First-principles data

DFT-r2SCAN gives wurtzite AlN with Zn on 16.7% of the cation sites and Zr on 16.7% of the cation sites ((0001) film at 0% biaxial strain, one quasi-random Al32Zn8Zr8N48 cell) (remark: not checked against measurements) an open-circuit longitudinal sound velocity along the c axis of 8.40 km/s. DFT-HSE06 gives Li-Hf co-doped wurtzite AlN with 2.08% Li and 4.17% Hf on the cation sites (0 GPa, Al45Hf2LiN48 quasirandom supercell, single configuration) an open-circuit longitudinal sound velocity along the c axis of 10.03 km/s. DFT-r2SCAN gives wurtzite-structure AlN with 33.3% of its cation sites occupied by Gd ((0001) film, equibiaxial strain -1%, one SQS realization, cell contents Al32Gd16N48) (remark: not checked against measurements) an open-circuit longitudinal sound velocity along the c axis of 6.98 km/s. DFT (LDA) gives wurtzite GaN with 12.5% Be on the cation sublattice compensated by V_N on 4.17% of N sites (0 GPa, Ga42Be6N46 quasirandom supercell, single configuration) (remark: not checked against measurements) an open-circuit longitudinal sound velocity along the c axis of 8.08 km/s. DFT-PBEsol gives wurtzite GaN with Mg on 16.7% of the cation sites and Ta on 8.33% of the cation sites (stress-free, one quasi-random Ga36Mg8Ta4N48 cell) (remark: not checked against measurements) an open-circuit longitudinal sound velocity along the c axis of 7.11 km/s. DFT-PBEsol predicts that wurtzite-structure Al0.67Sc0.33N with 8.33% of its cation sites occupied by B ((0001) film, equibiaxial strain -1%, one SQS realization, cell contents Al28Sc16B4N48) (remark: not checked against measurements) has an open-circuit longitudinal sound velocity along the c axis of 7.89 km/s. r2SCAN+rVV10 predicts that wurtzite-structure BeO (fully relaxed cell) (remark: not checked against measurements) has an open-circuit longitudinal sound velocity along the c axis of 12.91 km/s. DFT-r2SCAN predicts that wurtzite-structure ZnO with 41.7% of its cation sites occupied by Mg (0 GPa, Zn28Mg20O48 quasirandom supercell, single configuration) (remark: not checked against measurements) has an open-circuit longitudinal sound velocity along the c axis of 6.96 km/s. DFT (LDA) gives wurtzite-structure GaN with 50% of its cation sites occupied by Sc ((0001) film, equibiaxial strain +2%, one SQS realization, cell contents Ga24Sc24N48) (remark: not checked against measurements) an open-circuit longitudinal sound velocity along the c axis of 6.68 km/s. r2SCAN+rVV10 predicts that wurtzite AlN with Ca on 16.7% of the cation sites and Zr on 16.7% of the cation sites (stress-free, one quasi-random Al32Ca8Zr8N48 cell) has an open-circuit longitudinal sound velocity along the c axis of 8.20 km/s. DFT-HSE06 gives Mg-Si co-doped wurtzite Al0.75Sc0.25N with 4.17% Mg and 4.17% Si on the cation sites (0 GPa, Al32Sc12Si2Mg2N48 quasirandom supercell, single configuration) an open-circuit longitudinal sound velocity along the c axis of 9.30 km/s. DFT (LDA) predicts that wurtzite-structure GaN with 33.3% of its cation sites occupied by Sc ((0001) film, equibiaxial strain -1%, one SQS realization, cell contents Ga32Sc16N48) (remark: not checked against measurements) has an open-circuit longitudinal sound velocity along the c axis of 7.22 km/s. r2SCAN+rVV10 gives wurtzite-structure ZnO with 25% of its cation sites occupied by Be ((0001) film, equibiaxial strain +2%, one SQS realization, cell contents Zn36Be12O48) (remark: not checked against measurements) an open-circuit longitudinal sound velocity along the c axis of 6.78 km/s. DFT-r2SCAN gives Ca-Ta co-doped wurtzite AlN with 25% Ca and 12.5% Ta on the cation sites (0 GPa, Al30Ca12Ta6N48 quasirandom supercell, single configuration) an open-circuit longitudinal sound velocity along the c axis of 6.25 km/s. DFT (LDA) gives wurtzite-structure AlN with 4.17% of its cation sites occupied by Nd (0 GPa, Al46Nd2N48 quasirandom supercell, single configuration) an open-circuit longitudinal sound velocity along the c axis of 10.21 km/s. DFT-HSE06 gives wurtzite Al0.75Sc0.25N with P on 2.08% of the anion sites (stress-free, one quasi-random Al36Sc12PN47 cell) an open-circuit longitudinal sound velocity along the c axis of 9.35 km/s.